Computed values

amorphous In-Ga-Zn oxide (In:Ga:Zn = 1:4:1), O atom (bonded to 2 In and 1 Ga; 3.33 Å from the defect) at an O vacancy (charge +2; the missing O was bonded to 1 In and 2 Ga; nearest metals Ga at 2.6 Å, In at 2.7 Å, Ga at 3.1 Å, Ga at 3.3 Å and Zn at 3.4 Å) / HSE06 on r²SCAN geometries (remark: such values missed their lab check; a learned potential made the glass; includes a lasting rearrangement of the glass) / quadrupole coupling C_Q of ¹⁷O 6.15 MHz
low-density a-InGaZnO4 (ρ = 5.53 g/cm³), O atom (bonded to 3 In and 1 Zn; to 3 In without the defect; 2.91 Å from the defect) at an O vacancy (charge 0; the missing O was bonded to 1 In, 1 Ga and 1 Zn; nearest metals Zn at 2.2 Å, In at 2.2 Å, Ga at 2.6 Å, Zn at 3.2 Å and Zn at 3.3 Å) / HSE06 on r²SCAN geometries (remark: such values missed their lab check; a learned potential made the glass; it may ionize in a larger cell) / quadrupole coupling C_Q of ¹⁷O 3.80 MHz
amorphous In-Ga-Zn oxide (In:Ga:Zn = 2:1:1), O atom (bonded to 1 In, 1 Ga and 2 Zn; 3.38 Å from the defect) at an O vacancy (charge 0; the missing O was bonded to 2 In and 1 Ga; nearest metals Ga at 1.6 Å, In at 1.9 Å, In at 2.6 Å, Zn at 2.7 Å and Zn at 2.9 Å) / r2SCAN (remark: such values missed their lab check; a learned potential made the glass) / quadrupole coupling C_Q of ¹⁷O -3.89 MHz / field-gradient asymmetry η 0.36
amorphous multicomponent oxide with In, Ga and Zn cations in a mole ratio of 10:1:1, O atom (bonded to 4 In at 2.11 to 2.32 Å), pristine, quenched model 2 / r²SCAN with semicore states (remark: such values missed their lab check; a learned potential made the glass; the sign means little, as η is near 1) / quadrupole coupling C_Q of ¹⁷O 2.35 MHz
amorphous multicomponent oxide with In, Ga and Zn cations in a mole ratio of 4:1:1, O atom (bonded to 2 In, 1 Ga and 1 Zn; 3.08 Å from the defect) at an O vacancy holding one H (charge -1; as H on metal; the missing O was bonded to 4 In; nearest metals Ga at 1.7 Å, In at 1.7 Å, In at 1.8 Å, In at 3.2 Å and Zn at 3.6 Å) / r2SCAN (remark: such values missed their lab check; a learned potential made the glass; it may ionize in a larger cell; metals trap two of the electrons, and in HSE06 such forms are almost never as stable as charge +1; the sign means little, as η is near 1) / quadrupole coupling C_Q of ¹⁷O 1.26 MHz / field-gradient asymmetry η 0.99
amorphous Ga-Zn oxide (Ga:Zn = 1:5), O atom (bonded to 1 Ga and 2 Zn; 2.93 Å from the defect) at an O vacancy holding one H (charge +1; as H on metal; the missing O was bonded to 1 Ga and 2 Zn; nearest metals Ga at 1.9 Å, Zn at 2.0 Å, Zn at 2.6 Å, Zn at 2.8 Å and Zn at 2.9 Å) / r2SCAN (remark: such values missed their lab check; a learned potential made the glass; includes a lasting rearrangement of the glass) / quadrupole coupling C_Q of ¹⁷O 4.39 MHz / field-gradient asymmetry η 0.59
amorphous multicomponent oxide with In, Ga and Zn cations in a mole ratio of 3:1:1, O atom (bonded to 2 In and 1 Ga; to 3 In and 1 Ga without the defect; 2.33 Å from the defect) at an O vacancy (charge 0; the missing O was bonded to 2 In and 1 Ga; nearest metals Ga at 1.6 Å, In at 1.9 Å, In at 2.6 Å, In at 3.5 Å and In at 3.7 Å) / r2SCAN (remark: such values missed their lab check; a learned potential made the glass; it may ionize in a larger cell) / quadrupole coupling C_Q of ¹⁷O 3.92 MHz / field-gradient asymmetry η 0.28
amorphous multicomponent oxide with In, Ga and Zn cations in a mole ratio of 2:1:2, O atom (bonded to 1 In and 3 Zn; 3.21 Å from the defect) at an O vacancy holding two H (charge 0; as two H on metals; the missing O was bonded to 1 In, 1 Ga and 2 Zn; nearest metals Zn at 2.0 Å, Zn at 2.0 Å, Ga at 2.5 Å, In at 2.8 Å and Zn at 3.1 Å) / r2SCAN (remark: such values missed their lab check; a learned potential made the glass; includes a lasting rearrangement of the glass) / quadrupole coupling C_Q of ¹⁷O -2.37 MHz / field-gradient asymmetry η 0.44
amorphous InGaO_x (In/Ga = 1/1), O atom (of a hydroxyl; neighbours Ga at 1.95 Å (which has 5 O), In at 2.37 Å (4 O), In at 2.39 Å (6 O); H at 0.983 Å; 0.98 Å from the defect) at interstitial H (charge -1; as a hydroxyl; nearest metals Ga at 2.5 Å, In at 2.7 Å, Ga at 2.8 Å, In at 3.1 Å and Ga at 3.3 Å) / HSE06 on r²SCAN geometries (remark: such values missed their lab check; a learned potential made the glass; it may ionize in a larger cell; metals trap two of the electrons, and in HSE06 such forms are almost never as stable as charge +1; includes a lasting rearrangement of the glass) / quadrupole coupling C_Q of ¹⁷O -5.06 MHz / field-gradient asymmetry η 0.57
amorphous In-Zn oxide (In:Zn = 1:3), O atom (neighbours Zn at 2.05 Å (which has 4 O), Zn at 2.05 Å (4 O), Zn at 2.13 Å (3 O), In at 2.16 Å (5 O); 1.91 Å from the defect) at an O vacancy (charge 0; the missing O was bonded to 1 In and 3 Zn; nearest metals Zn at 1.4 Å, Zn at 1.8 Å, In at 2.0 Å, Zn at 2.5 Å and Zn at 3.1 Å) / r2SCAN (remark: such values missed their lab check; a learned potential made the glass; the structure isn't a minimum in HSE06) / quadrupole coupling C_Q of ¹⁷O 2.82 MHz / field-gradient asymmetry η 0.40
amorphous In-Ga-Zn oxide (In:Ga:Zn = 3:1:2), O atom (bonded to 3 In and 1 Zn; 2.92 Å from the defect) at interstitial H (charge +1; as a hydroxyl; nearest metals Zn at 2.3 Å, Zn at 2.3 Å, Zn at 2.5 Å, In at 2.6 Å and In at 2.7 Å) / r2SCAN (remark: such values missed their lab check; a learned potential made the glass) / quadrupole coupling C_Q of ¹⁷O 1.32 MHz / field-gradient asymmetry η 0.47
non-crystalline In2O3, O atom (bonded to 4 In; 2.69 Å from the defect) at an O vacancy holding two H (charge 0; as two H on metals; the missing O was bonded to 4 In; nearest metals In at 1.8 Å, In at 2.4 Å, In at 2.5 Å, In at 3.1 Å and In at 3.7 Å) / r2SCAN (remark: such values missed their lab check; a learned potential made the glass) / quadrupole coupling C_Q of ¹⁷O -1.49 MHz / field-gradient asymmetry η 0.58
amorphous GaZnO_x (Ga/Zn = 1/1), O atom (bonded to 1 Ga and 2 Zn at 1.80 to 1.95 Å), pristine, quenched model 2 / LAK on r²SCAN geometries (remark: such values missed their lab check; a learned potential made the glass) / quadrupole coupling C_Q of ¹⁷O 3.98 MHz
amorphous multicomponent oxide with In, Ga and Zn cations in a mole ratio of 1:1:4, O atom (bonded to 4 Zn; 3.28 Å from the defect) at an O vacancy holding two H (charge +2; as one H on metal and a hydroxyl; the missing O was bonded to 1 Ga and 2 Zn; nearest metals Ga at 1.8 Å, Zn at 1.9 Å, Zn at 2.9 Å, Ga at 3.3 Å and Zn at 3.4 Å) / r2SCAN (remark: such values missed their lab check; a learned potential made the glass) / quadrupole coupling C_Q of ¹⁷O 1.42 MHz / field-gradient asymmetry η 0.66
amorphous multicomponent oxide with In, Ga and Zn cations in a mole ratio of 2:3:1, O atom (bonded to 2 In and 1 Ga; 3.16 Å from the defect) (the higher in coupling of 2 such) at interstitial H (charge +1; as a hydroxyl; nearest metals In at 2.7 Å, In at 2.8 Å, In at 2.9 Å, In at 2.9 Å and In at 3.0 Å) / HSE06 on r²SCAN geometries (remark: such values missed their lab check; a learned potential made the glass) / quadrupole coupling C_Q of ¹⁷O 6.50 MHz